Computed values

Q: What does transition-state theory on rev-vdW-DF2//r²SCAN+rVV10 give for the etch step (*O)Si(CH3)3 + HF(g) + NH3(g) → (*O)SiF(CH3)2 + CH4(g) + NH3(g) (HF replacing CH3, with NH3 as the proton's relay) on silylated alpha-cristobalite SiO2 (101) surface, 2.4 O-SiMe3 and 2.4 OH per square nanometer (1.63 nm² slab cell) (remark: r2SCAN+rVV10 missed its lab check on barriers; a higher saddle may lie on the way)?
A: The log10 of the rate constant of crossing the barrier in s⁻¹ (from the adsorbed state, 25 °C) is -24.0, the log10 of the rate constant of crossing the barrier in s⁻¹ (from the adsorbed state, 250 °C) is -8.2 and the log10 of the rate constant of crossing the barrier in s⁻¹ (from the adsorbed state, 600 °C) is 0.2.

Q: What does transition-state theory on RPBE with r²SCAN+rVV10's prefactor give for a single Mo adatom at a close-packed Mo(110) step with Sn occupying half of the edge sites in alternation (remark: the same calculation in r2SCAN+rVV10 missed its lab check on barriers; the adatom is metastable, as it's lower once it enters or rearranges the surface; the added element's arrangement is assumed)?
A: The rate per path of hopping on the terrace (25 °C) is 800 s⁻¹, the rate per path of hopping on the terrace (100 °C) is 62000 s⁻¹, the rate per path of hopping on the terrace (250 °C) is 8.9e+06 s⁻¹ and the rate per path of hopping on the terrace (400 °C) is 1.4e+08 s⁻¹.

Q: What does transition-state theory on r²SCAN+rVV10 give for the reaction Si2Cl6 → Si(SiCl3)Cl2* + Cl* at a full inhibitor layer of butanethiol (bound by BuSH → C4H9* + S* + ½ H2; 2.7 per nm²) on clean W(110) surface (A = 1.48 nm², P = 10 Pa) (remark: not checked against measurements; from a constrained structure, not a true saddle; the true top may be higher; with estimated vibrations)?
A: The log10 of the prefactor of the reaction from the adsorbed state in s⁻¹ (400 °C) is 12.4 and the log10 of the rate constant of the reaction from the adsorbed state in s⁻¹ (400 °C) is 7.4.

Q: What does r²SCAN+rVV10//rev-vdW-DF2 give for the reaction SiI3* → SiI2* + I* on Si-terminated ZrSi2(021) (axes c < a < b) (remark: the same calculation in rev-vdW-DF2 missed its lab check; no saddle, as the path falls straight to the products; the top lies below the separated reactants or products)?
A: The energy of the proposed path's top above the adsorbed reactant is -0.02 eV.

Task: estimate the LAK on r²SCAN geometries result for an O atom (bonded to 3 Ga; to 4 Ga without the defect; 3.61 Å from the defect) at interstitial H (charge +1; as a hydroxyl; nearest metals Ga at 2.4 Å, Ga at 2.6 Å, Ga at 2.6 Å, Ga at 3.1 Å and Ga at 3.4 Å) in Ga2O3 (amorphous) (remark: such values missed their lab check; a learned potential made the glass; includes a lasting rearrangement of the glass).
Answer: quadrupole coupling C_Q of ¹⁷O 5.28 MHz

Q: What does PBEsol give for Ge-substituted anatase TiO2 (3 Ge on Ti sites per 8 formula units) (P2, one SQS relaxed to σij = 0, ideal anatase frame with a ≤ b, single domain, 0 K, constant strain) (remark: the same calculation in r2SCAN+rVV10 missed its lab check)?
A: The mean static permittivity is 25.8, the static permittivity along a is 28.3, the static permittivity along b is 28.3 and the static permittivity along c is 20.9.

Q: What does ωB97M-V/C-PCM//B3LYP-D4 give for the aqueous oxidation of the Ge-H bond of GeH(GeH3)2-H (a cluster model of germanium) by H2O2 with F⁻ (concerted oxidation pathway, 3 extra explicit waters, 1 mol L⁻¹ pre-associated etchant) (remark: this method missed its lab check; probably too high, as this functional overestimates saddles with a long O-O bond)?
A: The Gibbs energy of the transition state relative to the separated reactants (Ge-O forms, H-O forms, Ge-H breaks, O-O breaks and H transfer, 25 °C) is 170.2 kJ/mol.

Task: estimate the HSE06 on r²SCAN geometries result for slip by 1/3[-12-10] on (10-10) in ZnS (space group P63mc) (between atomic planes 2.20 Å apart) (remark: not checked against measurements).
Answer: unstable stacking fault energy (relaxed only along the normal) 890 mJ/m²

Task: estimate the HSE06 on r²SCAN geometries (VASP) result for Sc_Si at a triple Shockley stacking fault (3SSF) of type (5,3) on (0001) in SiC (space group P6_3mc) (4H polytype, Zhdanov stacking sequence running towards the silicon face, in the -1 charge state) (remark: not checked against measurements; uncertain by about 0.01 eV from the potential step across the fault).
Answer: segregation energy (on the site nearest the fault plane, negative if bound, from the bulk's cubic site, from the side of the polar fault on which the guest's energy is lower) 0.324 eV and segregation energy (on the lowest site near the fault, negative if bound, from the bulk's cubic site, from the side of the polar fault on which the guest's energy is lower) 0.083 eV

Task: estimate the ωB97X-D3(BJ) result for gaseous [(AlF3)2]⁻ (doublet, rearranged, anion of: aluminium trifluoride dimer).
Answer: Al-Al distance 3.513 Å and shortest Al-F distance 1.672 Å

Q: What does r²SCAN+rVV10 give for a rearranged form of amorphous Al2O3 with OH, after adsorbing 5.4 HF per nm² (1.11 nm² cell) (remark: a rebuilt layer, which a real surface needn't reach; one patch of a glass that a learned potential made)?
A: The mean Bader charge (added H bonded to 1 O) is 0.64 e and the mean H-O bond length (added H bonded to 1 O) is 0.983 Å.

Q: What does PBE0-D3(BJ)/SMD//B3LYP-D4 with no outer waters and a literature proton hydration energy give for the aqueous equilibrium [Ru(OH)2(H2O)4]⁺ ⇌ [Ru(OH)3(H2O)3] + H⁺ (remark: the same calculation in ωB97M-V/SMD missed its lab check; the method's mean absolute error on like measurements is 4.1 log units)?
A: The pKa at 25 °C is 8.7.

Q: What does HSE06 on r²SCAN geometries give for an In atom (neighbours O at 2.08, 2.09, 2.15, 2.28 and 2.31 Å; H at 2.03 Å; nearest metal In at 3.05 Å; 2.03 Å from the defect) with the most spin in its sphere at an O vacancy holding two H (charge +1; as H2; the missing O was bonded to 2 In, 1 Ga and 1 Zn; nearest metals Zn at 2.3 Å, In at 2.3 Å, In at 2.5 Å, Ga at 2.5 Å and In at 3.3 Å) in amorphous multicomponent oxide with In, Ga and Zn cations in a mole ratio of 1:2:1 (remark: a learned potential made the glass; this form is never the stable one in HSE06)?
A: The net s spin on the atom (in its PAW sphere) is 0.051 electrons, the net p spin on the atom (in its PAW sphere) is 0.040 electrons and the net d spin on the atom (in its PAW sphere) is 0.016 electrons.

Task: estimate the r²SCAN+rVV10//rev-vdW-DF2 result for the reaction SiH4* → SiH3* + H* on Ni/Si-terminated NiSi(111) precovered with 1.9 (Cp) per nm² (slab cell with a surface area of 1.54 nm²) (remark: the same calculation in rev-vdW-DF2 missed its lab check on clean surfaces' barriers; the surface itself rearranges; the top lies below the separated reactants or products).
Answer: activation barrier from the adsorbed reactant -0.24 eV, reverse activation barrier from the separately adsorbed products 1.20 eV and energy of the transition state relative to the gas-phase reactant -0.48 eV

Task: estimate the r2SCAN result for an O atom (bonded to 3 In; to 3 In and 1 Ga without the defect; 3.45 Å from the defect) at an O vacancy (charge 0; the missing O was bonded to 3 In and 1 Ga; nearest metals Ga at 1.8 Å, In at 2.0 Å, In at 2.4 Å, In at 2.5 Å and Ga at 3.5 Å) in amorphous In-Ga-Zn oxide (In:Ga:Zn = 2:1:2) (remark: such values missed their lab check; a learned potential made the glass).
Answer: quadrupole coupling C_Q of ¹⁷O 3.95 MHz and field-gradient asymmetry η 0.49

Task: estimate the harmonic transition-state theory on optB88-vdW//rev-vdW-DF2 result for the reaction Ti(N(CH3)2)Cl* → Ti(N(CH3)2)* + Cl* on Si-terminated C49-TiSi2(021) (axes a < c < b) (remark: the same calculation in rev-vdW-DF2 missed its lab check on barriers).
Answer: log10 of the forward rate constant in s⁻¹ (200 °C) 5.4, log10 of the forward rate constant in s⁻¹ (300 °C) 6.8, log10 of the forward rate constant in s⁻¹ (400 °C) 7.8 and log10 of the backward rate constant in s⁻¹ (300 °C, per site at unit coverages) 7.7